## MgZn5O6 in C2/m, no. 12
r2SCAN+D4 results
volume: 9.6 Å³/atom

## UCoGa5 in P4/mmm, no. 123
GGA-PBEsol results
density of states within about 0.4 eV of the Fermi energy: 0.916 states/eV per atom

## double perovskite La2NiPtO6, (010) facet, 11.3 Å thick film
HSE12s results
maximum spin magnetic moment on a single atom: 1.720 μB

## CsVSe2 in C2/c
vdW-DF-cx results
magnetic moment per atom: 0.45 μ_B/atom

## ZnBi2F8 in C2/m, no. 12, (010) facet, 3.7 Å thick film
HSE results
surface energy γ: 0.33 J m-2

## Ag2CdSiSeTe3 in Cm, no. 8, (010) facet, 8.8 Å thick film
HSE results
calculated min. direct gap: 1.641 eV

## MgHf2Ni9 in C2/m, no. 12, Co incorporated on the Ni sublattice (site 2 of 3), sublattice concentration 1/27
r²SCAN results
remark: doubtful: it includes the strain energy of another functional's geometry
ΔE_sub: 0.23 eV

## Y2Pt9Sb in P4/mmm, no. 123, Bi incorporated on the Sb sublattice, sublattice concentration 1/4
r²SCAN results
density of states within about 0.4 eV of the Fermi energy: 0.477 states/eV per atom

## AgGaTe2 in P2_1/c, no. 14
HSE results
calculated Eg: 1.30 eV
observed: AgGaTe2 (chalcopyrite, I-42d): band gap 1.35 eV

## SrCa5S6 in C2/m, no. 12, (010) facet, 12.1 Å thick film
rev-vdW-DF2 results
conduction band minimum below the vacuum level: 2.75 eV

## SrRuSi3 in I4mm, neutral Ru vacancy, 25-atom cell
GGA-PBEsol results
density of states within about 0.4 eV of the Fermi energy: 0.405 states/eV per atom

## Hf6Rh8NiPt in I4/mmm
GGA-PBEsol results
ΔHf: -0.79 eV atom⁻¹